When trigonal ordered LiBa₀.₅Sr₀.₅Sb in P-3m1 (fixed Li₂BaCaSb₂ cell) is calculated with DFT (PBEsol) (remark: without LO-TO splitting), the highest Γ-point phonon frequency is 371 cm-1.
When rhombohedral ordered TiPtGe₀.₅Si₀.₅ in R3m is calculated with DFT (PBEsol), the electron band mass is 0.54 m₀.
We ran hybrid DFT (HSE06) on trigonal NbW₂RuN₄ in P3m1 and found that its calculated band gap E_g is 0.00 eV.
When monoclinic Cd₂AgZn in Pm is calculated with hybrid DFT (HSE06) (remark: doubtful), the mean Fermi speed is 11.13 10⁵ m/s.